First-principles data

[DFT-PBEsol] AsBePSn in #9: bulk modulus B_0 = 72 GPa
[DFT-PBEsol] Hg2Mg5Se7 in #160: ΔH_f = -0.9 eV/atom
[DFT-PBEsol] BaPd2Sb2Zr in #164, ε_biax = -1.5% in the (0001) plane: electronic DOS in a window of about ±0.2 eV centered on the Fermi energy = 0.495 states/eV per atom, E_strain = 6.494 meV atom⁻¹, avg. in-plane stress (+ = tension) = -2.926 GPa
[MS-PBEl] AuIn6NiPd4 in #139: electronic DOS in a window of about ±0.4 eV centered on the Fermi energy = 0.308 states/eV per atom